{"formula": "HfRuNiSi2", "sg": "I-4m2", "xc": "PBE", "enthalpy of formation [eV atom⁻¹]": -0.7}
{"formula": "SrHfCu8Ge2", "sg": "Cmmm", "xc": "PBEsol", "enthalpy of formation [eV atom⁻¹]": -0.1}
{"formula": "Co2PdNiAs2 (cobalt palladium nickel arsenide)", "sg": "P-62m", "xc": "PET-OMat-S (machine-learned potential)", "enthalpy of formation [eV atom⁻¹]": -0.1}
{"formula": "Al2B4N5As", "sg": "Cm", "xc": "r2SCAN", "remark": "doubtful: it includes the strain energy of another functional's geometry", "enthalpy of formation [eV atom⁻¹]": -0.7}